Calculated properties

Task: estimate the scalar-relativistic CCSD(T) result for a pair of neutral Ga and Sr atoms in vacuum (state: lowest found, energy reference: free atoms) (remark: not checked against measurements).
Answer: interatomic potential at 1.5 Å 21.57 eV, interatomic potential at 1.6 Å 15.52 eV, interatomic potential at 1.8 Å 8.228 eV, interatomic potential at 2 Å 4.292 eV, interatomic potential at 2.2 Å 2.116 eV and interatomic potential at 2.4 Å 0.944 eV

Q: What does HSE06-D3//r2SCAN+rVV10 give for N$_{2}$O on an a-SiO$_{2}$ surface with an OH density of 4.1 nm⁻² (molecular adsorbate, areal density 0.69 nm⁻²) (remark: the same calculation in r2SCAN+rVV10 missed its lab check; one small patch, and a learned potential made the glass; the surface is metastable, as it has a lower form)?
A: The E$_{slab}$+ads − E$_{slab}$ − E$_{ads}$,free is -0.38 eV.

Task: estimate the r2SCAN+rVV10 result for the reaction O-H* + RuCpEt(CO)2 → O-RuEt(CO)2* + CpH (RuCpEt(CO)2 = dicarbonyl(cyclopentadienyl)(ethyl)ruthenium) on amorphous HfO2 with 6.7 OH per nm² (1.19 nm² cell) (remark: one patch of a glass that a learned potential made).
Answer: newly formed Ru-O bond length in the product 2.15 angstrom

Task: estimate the PBE0-D3(BJ) result for gaseous Ag(OMe).
Answer: d(Ag-O), centre to ligand 2.019 angstrom, intrinsic atomic orbital partial charge on the central silver 0.59 e and Bader partial charge on the Ag centre 0.56 e

Q: What does DLPNO-CCSD(T)/CBS//B3LYP-D4 plus ωB97M-V/SMD solvation with no outer waters give for the aqueous equilibrium [Zn(NO3)(H2O)5]⁺ + NO3⁻ ⇌ [Zn(NO3)2(H2O)4] + H2O (ligand, in any protonation state: nitrate) (remark: the same calculation in ωB97M-V/SMD missed its lab check; the method's mean absolute error on like measurements is 9.5 log units)?
A: The decadic logarithm of the complexation constant at 25 °C is 1.5.

Q: What does r2SCAN meta-GGA give for a C$_{\mathrm{i}}$ center in cubic Sc$_{2}$O$_{3}$ (remark: the spin is unsure; a lower state may be missing)?
A: The number of unpaired spins in charge state +4 is 0.0, the number of unpaired spins in charge state +2 is 0.0, the number of unpaired spins in charge state +1 is 1, the number of unpaired spins in charge state 0 is 0.0 and the m$_{loc}$(C), q = +1, PAW-sphere projection is 0.34 Bohr magnetons.

Task: estimate the PBEsol + non-self-consistent spin-orbit coupling on rescaled r2SCAN geometries result for a freestanding NW (wire axis ∥ [100], D = 1.52 nm) of Nb (Im-3m) (temperature 300 K, axial current flow, 33 atoms in the 1D unit cell) (remark: not checked against measurements; functionals differ widely on its moments; its moments gain little, and may vanish with more k-points; the k-mesh may miscount a channel).
Answer: ballistic Landauer conductance 24.0 G₀, ballistic conductance per unit area 1.04 ×10¹⁵ S/m², ballistic conductance per unit area relative to bulk 0.529 and fraction of bulk conductivity at the same constant scattering time 0.316

Q: What does rev-vdW-DF2 give for the loss of one H atom from adsorbed CH$_{3}$C(CH$_{3}$)OH to the Co(0001) surface, leaving CH$_{3}$C(CH$_{2}$)OH* and H* (remark: this method missed its lab check)?
A: The activation energy (E$_{a}$) relative to the adsorbed reactant state is 0.42 eV.

Task: estimate the HSE06 hybrid DFT result for a Cr$_{\mathrm{Zr}}$ center in Pb$_{2}$ZrTiO$_{6}$ (R3m).
Answer: nearest-neighbor Cr-O distance (charge state +2) 1.63 angstrom, chromium displacement from the lattice site in the +2 charge state 0.27 angstrom, nearest-neighbor Cr-O distance (charge state +1) 1.59 angstrom, chromium displacement from the lattice site in the +1 charge state 0.25 angstrom, nearest-neighbor Cr-O distance (charge state 0) 1.75 angstrom and chromium displacement from the lattice site in the 0 charge state 0.11 angstrom

Q: What does B2GP-PLYP-D3(BJ)//ωB97X-D3(BJ) give for the gas-phase dissociative ionization e⁻ + PtOBr2 → PtBr2 + O⁺ + 2 e⁻ (remark: not checked against measurements; a ground state's spin is unsure)?
A: The thermochemical threshold at 0 K is 16.29 eV.

Q: What does RPBE//r2SCAN+rVV10 give for the reaction BuSH → C4H9S* + H* (by C-H scission; BuSH = butanethiol) on bare molybdenum(110) (simulation cell cross-section 1.12 nm²) (remark: r2SCAN+rVV10 missed its lab check on barriers)?
A: The activation energy E$_{a}$ referenced to the adsorbed state is 0.89 eV and the TS energy relative to separated reactants is 0.15 eV.

Q: What does HSE06-D3(BJ) on r2SCAN+rVV10 geometries give for one HCl molecule on free-standing graphene with a six-atom hole (one ring) whose 6 rim atoms are replaced by O (remark: r2SCAN+rVV10 missed its lab check on the few such cases measured; partly strain, at r2SCAN+rVV10's lattice constant)?
A: The energy at the top of the permeation barrier, measured from the gas-phase level is 0.49 eV and the penetration barrier relative to the physisorption minimum is 0.76 eV.

Task: estimate the binary-encounter-Bethe (BEB) theory on Hartree-Fock orbitals with an ωB97M-V threshold result for gaseous GeF2Cl (name: chlorodifluorogermyl radical).
Answer: peak electron-impact TICS 7.20 Å²

Q: What does HSE06 on r2SCAN+rVV10 geometries give for a free-standing (100) film of 8 cation layers cut from tetragonal (P42/nmc) ZrO2 (indexed on a 3.6 × 3.6 × 5.2 Å cell, in-plane lattice relaxed, with areas as cut, bare) (remark: not checked against measurements; the film left that phase as it relaxed, and what it became depends on the search)?
A: The slab energy in excess of the bulk crystal divided by the total area of both surfaces is 0.753 J m-2, the total energy relative to the bulk m-phase (P21/c) is 315.3 meV per cation and the abs. face-to-face vacuum-level offset is 0.00 eV.

Task: estimate the r2SCAN+rVV10 result for Rh_5 on single-layer MoSe$_{2}$ (lowest-energy structure lying parallel to the surface) (remark: the flat form isn't level).
Answer: r$_{min}$(Rh-Rh) within the cluster 2.47 angstrom, distance to the nearest surface Se atom 2.29 angstrom, Q$_{Bader}$ of the cluster 0.11 e, cluster-projected net spin moment, Hirshfeld scheme 2.8 Bohr magnetons and metal–support adhesion energy of the whole cluster, with the free cluster held in its adsorbed shape (positive if bound) 6.27 eV

Task: estimate the DD-PBE0 on HSE06 geometries result for a vacancy of Ga next to interstitial F in wurtzite GaN (P63mc) (charge -1, spin 1/2, about C1 symmetry, nucleus: Ga with 4 N at 1.92 to 1.96 Å, 1.92 Å from the atom with the most spin).
Answer: nuclear quadrupole coupling constant (NQCC) of gallium-69 12.1 MHz and ∫(ρ↑ − ρ↓) dV over the atom's Voronoi cell -0.005 electrons

Q: What does rev-vdW-DF2//r2SCAN+rVV10 give for (ethylcyclopentadienyl)(pyrrolyl)ruthenium adsorbed on a full inhibitor layer of bis(dimethylamino)dimethylsilane (bound by SiMe2(NMe2)2 → SiC6H17N2* + ½ H2; 1.9 per nm²), less one molecule per cell, on bare ruthenium(0001) (simulation cell cross-section 1.57 nm²) (remark: not checked against measurements)?
A: The molecular adsorption energy (negative if bound) is -1.31 eV.

Task: estimate the RPBE//r2SCAN+rVV10 result for the reaction O-H* + MoO2Cl2 → O-MoO2Cl* + HCl (first ligand exchange) on hydroxylated bixbyite In2O3(111), with 3.4 bridging OH per nm² (1.78 nm² cell) (remark: not checked against measurements; a more strongly bound state lies off this path).
Answer: precursor-state adsorption energy before reaction (negative = bound) -0.47 eV

Task: estimate the transition-state theory on rev-vdW-DF2//r2SCAN+rVV10 (no better than guessing on published processes) result for the initial uptake of methoxo(methyl)bis(methylcyclopentadienyl)hafnium after the inhibitor 3-hexyne (100 Pa; a layer with a one-molecule gap in each cell wherever it stays) on bare Cu(111) as against amorphous HfO$_{2}$ with 6.7 × 10¹⁴ OH/cm² (partial pressure of the precursor: 10 Pa) (remark: this method missed its lab check on sticking probabilities; first steps on ideal surfaces, not a film's selectivity; one patch of a glass that a learned potential made; the limits are for a further step that takes 1 s or no time; this approach missed its lab check on selectivity; uptake on HfO2 may be too low).
Answer: lower bound on log10 of the ratio of uptake rates, Cu(111) to HfO$_{2}$, at 150 °C -7.8, lower bound on log10 of the ratio of uptake rates, Cu(111) to HfO$_{2}$, at 350 °C -5.3, maximum log10 ratio of uptake rates, Cu(111) over HfO$_{2}$, at 150 °C (upper bound) 0.4 and maximum log10 ratio of uptake rates, Cu(111) over HfO$_{2}$, at 350 °C (upper bound) 0.3

Q: What does PW6B95-D3(BJ)//ωB97X-D3(BJ) give for an intermediate of the gas-phase reaction Zr(N(CH3)2)4 + cyclo[NHSiH2NHSiH2] → Zr(NHSiH2NHSiH2N(CH3)2)(N(CH3)2)3 (singlet, with both the old and the new bonds; second reactant: a molecular model of a silazane ring of two Si; surface modeled: silicon nitride) (remark: not checked against measurements; a structure keeps a stray imaginary mode)?
A: The 298 K enthalpy referenced to the isolated reactants is -86.2 kJ/mol.

Q: What does r2SCAN with semicore states give for an O atom (bonded to 1 In and 2 Ga at 1.86 to 2.09 Å) in amorphous InGaO_x (In/Ga = 1/1) (no defects, quench #3) (remark: such values missed their lab check; a learned potential made the glass; the sign means little, as η is near 1)?
A: The ¹⁷O C_Q is -3.93 MHz.

Q: What does r2SCAN-D4//ωB97X-D3(BJ) give for gas-phase silyl group transfer between MoOCl$_{4}$ and SiH$_{4}$ producing MoO(SiH$_{3}$)Cl$_{3}$ and HCl (remark: not checked against measurements)?
A: The ΔH of reaction at 298 K is 51.0 kJ/mol.

Q: What does r2SCAN with HSE06 band edges give for a Sr$_{\mathrm{C}}$ center in 4H-SiC (substitutional 2a site bonded to 4 Si, mean bond length at the site 1.89 Å, atoms exchanged with the pure elemental phases) (remark: not converged with the cell's size; an unsure finite-size correction; not checked against measurements)?
A: The defect formation energy E^f for a mid-gap Fermi level is 10.76 eV and the most stable charge state with the Fermi level at midgap is 3 e.

Q: What does B2GP-PLYP-D3(BJ)//ωB97X-D3(BJ) give for the gas-phase dissociative electron attachment e⁻ + BCl(OMe) → B(OMe) + Cl⁻ (remark: not checked against measurements)?
A: The thermochemical threshold at 0 K is -0.35 eV.